Q: What does ωB97M-V//r2SCAN+rVV10 give for bis(ethylcyclopentadienyl)ruthenium adsorbed on a full inhibitor layer of (dimethylamino)trimethylsilane (bound by SiMe3(NMe2) + H* → SiC3H9* + C2H7N; 0.7 per nm²) on methyl-terminated amorphous SiO₂ with residual OH (2.8 Si-CH₃ and 1.4 OH per nm²), a model of SiOCH (1.45 nm² cell) (remark: not checked against measurements; one patch of a glass that a learned potential made; the slab may have a lower form)?
A: The adsorption energy for molecular (undissociated) adsorption, negative if favourable is -0.82 eV.

Q: What does optB88-vdW//r2SCAN+rVV10 give for tetrakis(dimethylamido)hafnium adsorbed on amorphous Si₃N₄ with 4.3 NH₂ and 4.3 NH per 100 Å² of surface (1.16 nm² cell) (remark: not checked against measurements; one patch of a glass that a learned potential made; the adsorbed molecule has a nearly broken bond; the slab has a lower form)?
A: The adsorption energy for molecular (undissociated) adsorption, negative if favourable is -1.29 eV.

Task: estimate the optB88-vdW//r2SCAN+rVV10 result for (cyclopentadienyl)tris(dimethylamido)hafnium adsorbed on a full inhibitor layer of hexanethiol (bound by HexSH → C6H13S* + ½ H2; 6.1 per nm²) on bare tungsten(110) (1.48 nm² cell) (remark: not checked against measurements).
Answer: adsorption energy for molecular (undissociated) adsorption, negative if favourable -0.57 eV

Q: What does r2SCAN+rVV10 give for tetrakis(tert-butoxo)hafnium adsorbed on a full inhibitor layer of butanethiol (bound by BuSH + OH* → C4H9S* + H2O; 3.3 per nm²), less one molecule per cell, on amorphous HfO2 with 6.7 OH per nm² (1.19 nm² cell) (remark: not checked against measurements; crowded by its periodic images; one patch of a glass that a learned potential made)?
A: The adsorption energy for molecular (undissociated) adsorption, negative if favourable is -1.02 eV.

Task: estimate the r2SCAN+rVV10 result for tetrakis(dimethylamido)hafnium adsorbed on a full inhibitor layer of ethanol (bound by EtOH → C2H5O* + ½ H2; 5.7 per nm²) on bare Ru(0001) (1.57 nm² cell) (remark: not checked against measurements).
Answer: adsorption energy for molecular (undissociated) adsorption, negative if favourable -0.68 eV

Q: What does r2SCAN+rVV10 give for tricarbonyl(trimethylenemethane)ruthenium adsorbed on a full inhibitor layer of acetylacetone (enol) (bound by Hacac + OH* → C5H7O2* + H2O; 3.6 per nm²) on amorphous Al2O3 with 7.2 OH per nm² (1.11 nm² cell) (remark: not checked against measurements; one patch of a glass that a learned potential made; the slab has a lower form)?
A: The adsorption energy for molecular (undissociated) adsorption, negative if favourable is -0.57 eV.

Q: What does optB88-vdW//r2SCAN+rVV10 give for MoCl5 adsorbed on a full inhibitor layer of N,N-dimethylaniline (bound by PhNMe2 → C8H10N* + ½ H2; 2.0 per nm²) on bare molybdenum(110) (1.54 nm² cell) (remark: not checked against measurements)?
A: The adsorption energy for molecular (undissociated) adsorption, negative if favourable is -2.56 eV.

Task: estimate the r2SCAN+rVV10 result for tetrakis(ethylmethylamido)hafnium adsorbed on a full inhibitor layer of butylphosphonic acid (bound by BuPO3H2 → PC4H10O3* + ½ H2; 5.4 per nm²), less one molecule per cell, on bare copper(111) (1.48 nm² cell) (remark: not checked against measurements; the reference layer relaxed to a lower form).
Answer: adsorption energy for molecular (undissociated) adsorption, negative if favourable -0.63 eV

Q: What does r2SCAN+rVV10 give for dicarbonyl(methylcyclopentadienyl)(nitrosyl)molybdenum adsorbed on a full inhibitor layer of acetylacetone (enol) (bound by Hacac → C5H7O2* + ½ H2; 3.4 per nm²) on pristine TiN(100) (1.78 nm² cell) (remark: not checked against measurements; its electronic state is in doubt)?
A: The adsorption energy for molecular (undissociated) adsorption, negative if favourable is -0.54 eV.